Computed values

With r2SCAN, we obtain for diffusion of the pair of substitutional Mo and a vacancy on Al sites along the (211) twin boundary in θ-CuAl2 (remark: not checked against measurements; a lower path may exist) a diffusion barrier along [01-1] of 1.50 eV, an in-plane migration barrier perpendicular to [01-1] of 1.50 eV, a lowest-direction migration energy relative to bulk of 0.03 eV and a migration barrier in the easiest direction minus the bulk's, plus the segregation energy of -0.67 eV. Calculations on a C atom (in C7H12NOZr; bonded to 3 H and N; one of 2 alike) of the adsorbed product of the step O-Zr(C5H5)(NMe2)2* + H2O → O-Zr(C5H5)(NMe2)(OH)* + HNMe2 (earlier: ZrCp(NMe2)3 binds at O-H and loses NMe2 as HNMe2) on (0001)-oriented hexagonal La₂O₃ with a hydroxylated surface carrying 10.0 OH sites per nm² (coverage = 0.83/nm2) with HSE06 ΔSCF on r2SCAN+rVV10 geometries (remark: its lab check passed, but had no case like this; one of several forms of this termination; the surface is metastable, as it has a lower form; the product may have lower forms; a little less sure, as it converged slowly) yield a C 1s core-level binding energy (CLBE, from the surface's pre-adsorption vacuum level, aligned to one measured peak) of 289.18 eV. Calculations on interstitial H paired with As substituting for Si in nickel monosilicide (Pnma) (MnP structure, 96-atom host supercell) with r2SCAN yield a d(As–H) in the lowest-energy structure found of 3.77 Å. Calculations on a shorted capacitor of polar (Pca21) Hf0.5Zr0.5O2 (111) between Pt(111) electrodes (6 cation planes thick, ordered alloy, fcc Pt strained to fit the film, abrupt single-domain model, polarization counted from cubic fluorite, with W in place of all the outermost cations and 1 O added for each outermost cation at its top interface) with LDA on r2SCAN+rVV10 geometries (remark: not checked against measurements; an electrode reconstructed; sensitive to spin) yield a Δ[(φn,top + φn,bottom)/2] between polarization states (up − down) of -0.18 eV. With r2SCAN, we obtain for zinc blende GaN with Be on 8.33% of the cation sites and Hf on 8.33% of the cation sites (stress-free, one quasi-random Ga40Be4Hf4N48 cell) (remark: not checked against measurements) a unit-cell edge length a of 4.497 Å. Calculations on the reaction N2H4* → NH2NH* + H* on Ru(0001) precovered with 3.1 Me-amd per nm² (1.59 nm² cell, Me-amd: N,N'-dimethylacetamidinate) with r2SCAN+rVV10//rev-vdW-DF2 (remark: the same calculation in rev-vdW-DF2 missed its lab check on clean surfaces' barriers) yield an Ea from the adsorbed reactant of 0.84 eV and a reverse activation barrier from the separately adsorbed products of 1.75 eV. Calculations on an O atom (bonded to 1 In and 3 Zn; 3.66 Å from the defect) at an O vacancy (charge +2; the missing O was bonded to 2 In and 2 Zn; nearest metals In at 2.4 Å, Zn at 2.5 Å, Zn at 2.7 Å, In at 2.8 Å and Zn at 2.9 Å) in amorphous In-Zn oxide (In:Zn = 1:2) with HSE06 on r2SCAN geometries (remark: such values missed their lab check; a learned potential made the glass; includes a lasting rearrangement of the glass; the sign means little, as η is near 1) yield a C_Q(¹⁷O) of 2.79 MHz. With rev-vdW-DF2, we obtain for NiCp(NO) adsorbed on Al/Ni-terminated NiAl(110) precovered with 10.7 H per nm² (0.94 nm² of surface per periodic cell) (remark: this method missed its lab check on clean surfaces; the layer rearranges into a higher form than its reference, and a lower one may exist) an adsorption energy, with more negative values meaning stronger binding of -1.87 eV and a change in adsorption energy relative to the clean surface (positive = weaker binding) of 0.23 eV.